Simulation summary

Task: estimate the HSE06 result for the strontium peroxide (010) surface in No. 15 (5.7-Å-thick slab).
Answer: mean distance to the nearest neighbour 1.790 Å, distance between the film's outermost nuclei 4.252 Å and shortest distance between two atoms 1.455 Å

Task: estimate the r2SCAN result for the TaNbCrFe (110) surface in No. 99 (8.6-Å-thick slab).
Answer: mean distance to the nearest neighbour 2.596 Å, distance between the film's outermost nuclei 6.685 Å and shortest distance between two atoms 2.550 Å

Q: What does r2SCAN give for the Y5PdTe4 (110) surface in No. 87 (13.4-Å-thick slab)?
A: The mean distance to the nearest neighbour is 2.890 Å, the distance between the film's outermost nuclei is 12.53 Å and the shortest distance between two atoms is 2.584 Å.

Task: estimate the r2SCAN result for the Sr3Au4Cu2 (110) surface in No. 12 (8.3-Å-thick slab).
Answer: mean distance to the nearest neighbour 2.725 Å, distance between the film's outermost nuclei 6.631 Å and shortest distance between two atoms 2.517 Å

Q: What does r2SCAN give for the Rh2NiAl3 (110) surface in No. 123 (6.3-Å-thick slab)?
A: The mean distance to the nearest neighbour is 2.494 Å, the distance between the film's outermost nuclei is 4.315 Å and the shortest distance between two atoms is 2.395 Å.

Q: What does r2SCAN give for the RuNi5Al6 (010) surface in No. 65 (18.4-Å-thick slab)?
A: The mean distance to the nearest neighbour is 2.463 Å, the distance between the film's outermost nuclei is 16.57 Å and the shortest distance between two atoms is 2.407 Å.

Task: estimate the r2SCAN result for the MgPdAu6 (100) surface in No. 139 (8.0-Å-thick slab).
Answer: mean distance to the nearest neighbour 2.803 Å, distance between the film's outermost nuclei 6.050 Å and shortest distance between two atoms 2.757 Å

Task: estimate the r2SCAN+rVV10 result for a 2D sheet of MgTeMoO6 in No. 18 (2-layer stack).
Answer: mean distance to the nearest neighbour 1.841 Å, height between the outermost atoms 16.37 Å and mean spacing of the layers 8.833 Å

Q: What does r2SCAN give for the Ti2RhN (11-20) surface in No. 166 (7.3-Å-thick slab)?
A: The mean distance to the nearest neighbour is 2.158 Å, the distance between the film's outermost nuclei is 5.838 Å and the shortest distance between two atoms is 1.985 Å.

Task: estimate the r2SCAN result for the Sc2RuZn2 (101) surface in No. 139 (6.3-Å-thick slab).
Answer: mean distance to the nearest neighbour 2.571 Å, distance between the film's outermost nuclei 5.155 Å and shortest distance between two atoms 2.476 Å

Task: estimate the HSE06 result for the BaPbHgO2Br2 (010) surface in No. 8 (8.2-Å-thick slab).
Answer: mean distance to the nearest neighbour 2.430 Å, distance between the film's outermost nuclei 7.402 Å and shortest distance between two atoms 1.972 Å

Q: What does PBEsol give for the Au4ZnGe (100) surface in No. 70 (9.4-Å-thick slab)?
A: The mean distance to the nearest neighbour is 2.640 Å, the distance between the film's outermost nuclei is 7.793 Å and the shortest distance between two atoms is 2.608 Å.

Task: estimate the r2SCAN result for the (101) surface of AgCu5Zn4 in P4/mmm (11.4 Å film).
Answer: mean distance to the nearest neighbour 2.500 Å, distance between the film's outermost nuclei 10.79 Å and shortest distance between two atoms 2.403 Å

Task: estimate the HSE06 result for the La2ZnVO6 (11-20) surface in No. 148 (5.6-Å-thick slab).
Answer: mean distance to the nearest neighbour 1.953 Å, distance between the film's outermost nuclei 5.151 Å and shortest distance between two atoms 1.691 Å

Q: What does r2SCAN give for the V2Ru2Ga (110) surface in No. 63 (5.9-Å-thick slab)?
A: The mean distance to the nearest neighbour is 2.401 Å, the distance between the film's outermost nuclei is 5.332 Å and the shortest distance between two atoms is 2.297 Å.

Task: estimate the r2SCAN+D3(BJ) result for a 2D sheet of Zr3TiTe8 in No. 166 (2-layer stack).
Answer: mean distance to the nearest neighbour 2.844 Å, height between the outermost atoms 10.55 Å and mean spacing of the layers 6.952 Å